First-principles data

r2SCAN gives Heusler GaCu2Sc a volume-normalised absorption cross-section of a small spherical particle in water over 400–700 nm of 17 μm²/μm³ and a volume-normalised absorption cross-section of a small spherical particle in water over 700–1350 nm of 6.4 μm²/μm³.

r2SCAN gives PdPt14Al (Amm2) a total DOS at the Fermi energy calculated with SOC of 1.40 per eV per atom.

r²SCAN+rVV10 gives Pd2RuTe6 (Pnnm) a tellurium 5p occupation number per atom of 4.1 and an occupied Te 5p band center relative to the Fermi level of -3.51 eV.

r2SCAN predicts that NbRh3 (Pm-3m) has a L* value of 83, a CIELAB a* of 2, a yellowness (b*) of -4 and a CIELAB chroma C* of 5.

r2SCAN predicts that AlPtRhTi (I-4m2, No. 119) has an enthalpy of formation of -1.07 eV per atom.

HSE06 predicts that Rb2HgNpCl6 (R-3) has a calculated smallest direct band-gap energy Eg,dir of 2.18 eV.

r²SCAN+U gives CoNa5F8 (Cmmm, No. 65) an enthalpy of formation of -2.75 eV per atom.

r2SCAN predicts that Y6Ga2O (P21/c) has a PDOS(EF) of yttrium 4d orbitals per eV per atom of Y of 0.52, a PDOS(EF) of gallium 4s orbitals per eV per atom of Ga of 0.008, a PDOS(EF) of gallium 4p orbitals per eV per atom of Ga of 0.15 and a PDOS(EF) of oxygen 2p orbitals per eV per atom of O of 0.035.